DFT (PBEsol) gives AuMo2C in R-3m an average DOS within approximately ±0.2 eV of the Fermi level of 0.634 states/eV per atom, a mean Fermi speed of 4.080 10⁵ m/s, a Hill-averaged shear modulus GH of 97.85 GPa, a VRH Young's modulus of 257.9 GPa, an elastic stiffness constant C11 of 368.7 GPa and an elastic stiffness constant C12 of 138.4 GPa. DFT (PBEsol) predicts that MoNb2W3 in P4/mmm has an average DOS within approximately ±0.2 eV of the Fermi level of 0.420 states/eV per atom, a Hill-averaged shear modulus GH of 118.4 GPa, a VRH Young's modulus of 309.8 GPa, an elastic stiffness constant C11 of 458.2 GPa, an elastic stiffness constant C12 of 175.7 GPa and an elastic stiffness constant C13 of 174.8 GPa. PBEsol+SOC predicts that Al6TaCu in P4/mmm has an average DOS within approximately ±0.2 eV of the Fermi level of 0.524 states/eV per atom. r²SCAN+rVV10 gives Ru2CuAl3 in Cmmm an average DOS within approximately ±0.2 eV of the Fermi level of 0.297 states/eV per atom. hybrid DFT (HSE06) gives ordered ScTe0.5Se0.5 in P-6m2 ([0001] axis strained uniaxially by +1.5%) an average DOS within approximately ±0.2 eV of the Fermi level of 0.506 states/eV per atom and a mean Fermi speed of 3.527 10⁵ m/s. DFT (r2SCAN) predicts that InTi2YC in P4/mmm (keeping the ScTi2InC lattice) has an average DOS within approximately ±0.2 eV of the Fermi level of 0.618 states/eV per atom, a ħω_p (directional average) of 3.372 eV, an intraband plasma frequency ωp (E ∥ ab) of 3.336 eV, a free-carrier plasma energy in the c direction of 3.444 eV, a direction-averaged ρλ of 15.09 10⁻¹⁶ Ω m² and an ab-plane ρ × λ of 14.82 10⁻¹⁶ Ω m². DFT (LDA) predicts that Sc2ZnPd in Fm-3m has an average DOS within approximately ±0.2 eV of the Fermi level of 0.639 states/eV per atom and a mean Fermi speed of 4.332 10⁵ m/s. LDA (VWN) gives Zn2Y2Te in P-6m2 an average DOS within approximately ±0.2 eV of the Fermi level of 0.666 states/eV per atom. DFT (LDA) predicts that ordered Hf0.5Zr0.5STe in P-3m1 (+1.5% biaxial strain parallel to (0001), zero out-of-plane strain) has an average DOS within approximately ±0.2 eV of the Fermi level of 0.316 states/eV per atom and an average of the two in-plane principal stresses (tension taken as positive) of 1.640 GPa. DFT (r2SCAN) predicts that Y4Sn2N in I4/mmm (on the lattice of Y4Ge2N) has an average DOS within approximately ±0.2 eV of the Fermi level of 0.687 states/eV per atom. HSE12 gives InTi3B in Pm-3m an average DOS within approximately ±0.2 eV of the Fermi level of 0.426 states/eV per atom, a Hill-averaged shear modulus GH of 114.4 GPa, a VRH Young's modulus of 272.0 GPa, an elastic stiffness constant C11 of 341.1 GPa, an elastic stiffness constant C12 of 47.84 GPa and an elastic stiffness constant C44 of 96.83 GPa. HSE12+SOC gives MoYC2 in P63/mmc (keeping the ScMoC2 lattice) an average DOS within approximately ±0.2 eV of the Fermi level of 0.298 states/eV per atom. AM05+SOC gives Cr3Ga in Fm-3m an average DOS within approximately ±0.2 eV of the Fermi level of 0.536 states/eV per atom, a maximum atom-resolved spin moment of 1.919 Bohr magnetons and a largest single-atom μ_orb (magnitude) of 0.008 Bohr magnetons. DFT (LDA) gives Pt3Ir5 in P4/mmm (at 7.5 gigapascals) an average DOS within approximately ±0.2 eV of the Fermi level of 1.203 states/eV per atom. optB86b-vdW+SOC gives BaMn2NAs in I4mm an average DOS within approximately ±0.2 eV of the Fermi level of 0.545 states/eV per atom, a maximum atom-resolved spin moment of 1.370 Bohr magnetons and a largest single-atom μ_orb (magnitude) of 0.021 Bohr magnetons. PBEsol+SOC predicts that Pt2Mo-type Ni2V in Immm has an average DOS within approximately ±0.2 eV of the Fermi level of 0.853 states/eV per atom.